Compound, Space group, Case, Method, Remark, Result
MnSn2 (manganese distannide), I4/mmm, -, GGA-PBEsol, not the ground state, N(E) within ~0.2 eV of E_F 0.784 states/eV per atom; average band velocity magnitude at E_F 5.250 10⁵ m/s; spin polarization P close to the Fermi level -33.61 %; second-order elastic constant C11 87.31 GPa; second-order elastic constant C12 49.65 GPa; second-order elastic constant C13 49.46 GPa
D0a NbNi3, -, +0.75% shear strain between [010] and [100], r²SCAN+rVV10+SOC, -, N(E) within ~0.2 eV of E_F 0.621 states/eV per atom
Np (neptunium), P4/nmm, "+3% biaxial strain in the (001) plane, other dimensions held", revTPSS, -, N(E) within ~0.2 eV of E_F 2.583 states/eV per atom
IrCo3, Imm2, +1.6% biaxial strain in the (001) plane, HSE, -, N(E) within ~0.2 eV of E_F 0.351 states/eV per atom; spin polarization P close to the Fermi level -23.03 %; largest on-site spin moment 2.130 Bohr magnetons